Simulation summary

Formula; Symmetry; Case; Theory; Result
Co₂PdNi₆; C2/m; (001) facet, 14.2 Å thick film; DFT (LDA); "mean density of states in a window of roughly ±0.2 eV centred on EF 1.410 states/eV per atom; spin polarization ratio near the Fermi energy -75.27 %; maximum local spin moment 1.695 μB"
Be₂Zr; P6/mmm; (10-11) facet, 9.2 Å thick film; hybrid DFT (HSE06); mean density of states in a window of roughly ±0.2 eV centred on EF 0.432 states/eV per atom
LaZrCu; Cmcm; -; r2SCAN+D3(BJ); mean density of states in a window of roughly ±0.2 eV centred on EF 0.926 states/eV per atom
Y₃GaSe₂; Immm; (010) facet, 8.6 Å thick film; DFT (r2SCAN); mean density of states in a window of roughly ±0.2 eV centred on EF 0.342 states/eV per atom
RuGeSi; P4/nmm; -; MS2; mean density of states in a window of roughly ±0.2 eV centred on EF 0.241 states/eV per atom
Zr3GeO; Cmcm; (110) surface, 13.4 Å film; DFT (LDA); mean density of states in a window of roughly ±0.2 eV centred on EF 0.691 states/eV per atom
Ti₂TaAl₃; Cmmm; (010) facet, 17.8 Å thick film; r2SCAN+SOC; mean density of states in a window of roughly ±0.2 eV centred on EF 0.650 states/eV per atom
FePt3; I4/mmm; (100) surface, 7.7 Å film; DFT (r2SCAN); "mean density of states in a window of roughly ±0.2 eV centred on EF 0.931 states/eV per atom; spin polarization ratio near the Fermi energy -31.87 %; maximum local spin moment 3.478 μB"
NdZnAsO; P4/nmm; -; DFT (r2SCAN); "mean density of states in a window of roughly ±0.2 eV centred on EF 1.648 states/eV per atom; spin polarization ratio near the Fermi energy 94.40 %; maximum local spin moment 2.783 μB"
Ni₃Cu; P4/mmm; (110) facet, 5.2 Å thick film; DFT-PBEsol; "mean density of states in a window of roughly ±0.2 eV centred on EF 1.603 states/eV per atom; spin polarization ratio near the Fermi energy -76.63 %; maximum local spin moment 0.781 μB"
Hf3Co2Au3; P-62m; (10-10) surface, 6.0 Å film; DFT-PBEsol; mean density of states in a window of roughly ±0.2 eV centred on EF 0.648 states/eV per atom
SrNiCuSi; P-6m2; (11-20) facet, 10.1 Å thick film; DFT-PBEsol; mean density of states in a window of roughly ±0.2 eV centred on EF 0.634 states/eV per atom
CaAs; P-62m; (10-10) facet, 11.3 Å thick film; DFT (r2SCAN); mean density of states in a window of roughly ±0.2 eV centred on EF 0.235 states/eV per atom
AuCuIn4; P4/mmm; -; EV93; mean density of states in a window of roughly ±0.2 eV centred on EF 0.340 states/eV per atom
ScRh3; Pm-3m; (111) surface, 4.5 Å film; r2SCAN+SOC; mean density of states in a window of roughly ±0.2 eV centred on EF 1.539 states/eV per atom
BaSr₂Ga₂Si₂; Immm; (100) facet, 10.4 Å thick film; DFT (r2SCAN); mean density of states in a window of roughly ±0.2 eV centred on EF 0.743 states/eV per atom